First-principles data

alpha-copper pyrophosphate was studied in r2SCAN and HSE06, where its electronic contribution to the dielectric constant equals 3.06, its ionic permittivity equals 3.90, its optical index n equals 1.75, its linear birefringence equals 0.157, its normal-incidence reflectivity from ε_∞ equals 0.074 and its electronic polarisability equals 12.0 Å³ per formula unit.

Within r2SCAN, CsTe2O6 [R-3m] is found to have an electronic contribution to the dielectric constant of 6.00, an ionic permittivity of 16.1, an optical index n of 2.45, a linear birefringence of 0.477, a normal-incidence reflectivity from ε_∞ of 0.176 and an electronic polarisability of 21.2 Å³ per formula unit.